When the (111) surface of FeTe2 (Pa-3) (ending in 3 Te over Te) is calculated with r2SCAN, the site-projected magnetic moment of the outermost Fe atoms is 3.21 μ_B.
When the calcite-type chromium borate(01-12) surface (outermost layer a half-occupied layer of BO, subsurface O) is calculated with r²SCAN+U, the site-projected magnetic moment of the outermost Cr atoms is 2.43 μ_B.
When the C₂₂H₂₀CuN₄O₆(110) surface (P-1, #2) (outermost layer H (out of C₂H), subsurface 2 H (out of C₂H₃), C (out of CH₂), H (out of OH₂), OH (out of OH₂), C, C, H, O, 2 H (out of CH₂), C₂H (out of C₂H₃), C₂H, 2 C (out of C₂H) and CN) is calculated with r²SCAN+rVV10, the site-projected magnetic moment of the outermost Cu atoms is 0.64 μ_B.
We ran r2SCAN on the full-Heusler GaHfCo₂(100) surface (outermost layer a half-occupied layer of Co, subsurface HfGa) and found that its site-projected magnetic moment of the outermost Co atoms is 1.58 μ_B.
When the Hf₂Ag₃F₁₄(110) surface (P-1, #2) (outermost layer F, subsurface Ag) is calculated with r2SCAN, the site-projected magnetic moment of the outermost Ag atoms is 0.39 μ_B.
We ran r2SCAN on the RuBi₂O₆(001) surface (C2/m, #12) (outermost layer Bi, subsurface O) and found that its site-projected magnetic moment of the outermost Ru atoms is 0.65 μ_B.
When the Al₈Mn₄Er(110) surface (I4/mmm, #139) (outermost layer a half-occupied layer of Mn, subsurface 2 Al) is calculated with r2SCAN (remark: 4f moments left out), the site-projected magnetic moment of the outermost Mn atoms is 3.85 μ_B.
We ran r²SCAN+U on the PdNiF₆(10-11) surface (R-3, #148) (outermost layer a half-occupied layer of Ni, subsurface F) and found that its site-projected magnetic moment of the outermost Ni atoms is 1.70 μ_B.
We ran r2SCAN on the CrPrB₄(110) surface (Pbam, #55) (outermost layer PrB, subsurface B) (remark: 4f moments left out) and found that its site-projected magnetic moment of the outermost Cr atoms is 1.65 μ_B.
We ran r2SCAN on the B20 iron germanide(100) surface (outermost layer Ge, subsurface Fe) and found that its site-projected magnetic moment of the outermost Fe atoms is 2.79 μ_B.
When the SnCrSe₃(001) surface (P2₁/m, #11) (outermost layer Se, subsurface Se and Sn) is calculated with r²SCAN+rVV10, the site-projected magnetic moment of the outermost Cr atoms is 2.98 μ_B.
When the C₉H₄FeN₂O₄(10-3) surface (P2₁/c, #14) (outermost layer O (out of ON), subsurface H, C (out of FeC₂ON), a half-occupied layer of C₄O₂H₂, FeCON (out of FeC₂ON), C₂OH, ON, C₆H₂, N (out of ON) and C₂OH) is calculated with r²SCAN+rVV10, the site-projected magnetic moment of the outermost Fe atoms is 3.30 μ_B.
When the O3-sodium titanium disulfide(10-14) surface (outermost layer S, subsurface NaTi) is calculated with r2SCAN, the site-projected magnetic moment of the outermost Ti atoms is 0.66 μ_B.
When the X1-gadolinium oxyorthosilicate(010) surface (outermost layer O, subsurface GdO) is calculated with r2SCAN, the site-projected magnetic moment of the outermost Gd atoms is 6.83 μ_B.
We ran r2SCAN on the Co₃CeB₂(10-11) surface (P6/mmm, #191) (outermost layer a half-occupied layer of Co, subsurface B) and found that its site-projected magnetic moment of the outermost Co atoms is 0.81 μ_B.
When the Mg₄CuO₅(010) surface (C2/m, #12) (outermost layer Mg4CuO5, subsurface Mg4CuO5) is calculated with r2SCAN, the site-projected magnetic moment of the outermost Cu atoms is 0.64 μ_B.
We ran r²SCAN+U+rVV10 on the (001) surface of TiCl3 (C2/c) (ending in 3 Cl over 2 Ti, pattern: 1 of 2 that end so) and found that its site-projected magnetic moment of the outermost Ti atoms is 0.82 μ_B.
We ran r2SCAN on the Mg₃Gd(111) surface (Fm-3m, #225) (outermost layer a half-occupied layer of Mg, subsurface Mg and Gd) and found that its site-projected magnetic moment of the outermost Gd atoms is 7.42 μ_B.
When the double perovskite barium nickel tungstate(100) surface (outermost layer a half-occupied layer of Ba, subsurface O) is calculated with r²SCAN+U, the site-projected magnetic moment of the outermost Ni atoms is 1.66 μ_B.
When the (10-11) surface of rhombohedral La2NiMnO6 (R-3) (ending in half a plane of Ni over O) is calculated with r²SCAN+U, the site-projected magnetic moment of the outermost Ni atoms is 1.47 μ_B and the site-projected magnetic moment of the outermost Mn atoms is 2.59 μ_B.
We ran r²SCAN+U on the Na₂Ni(SeO₄)₂·2H₂O(01-1) surface (P-1, #2) (outermost layer Na, subsurface H) and found that its site-projected magnetic moment of the outermost Ni atoms is 1.72 μ_B.
We ran r²SCAN+U+rVV10 on the MnOHCl(100) surface (Pnma, #62) (outermost layer Cl (out of OHCl), subsurface Mn, OH (out of OHCl), OHCl, Mn, Mn, OHCl and OHCl) and found that its site-projected magnetic moment of the outermost Mn atoms is 4.21 μ_B.
We ran r2SCAN on the Ca122(001) surface (I4/mmm, #139) (outermost layer a half-occupied layer of Ca, subsurface As) and found that its site-projected magnetic moment of the outermost Fe atoms is 2.83 μ_B.
We ran r2SCAN on the (111) surface of YbRh (Pm-3m) (ending in half a plane of Rh over Yb) and found that its site-projected magnetic moment of the outermost Yb atoms is 0.40 μ_B.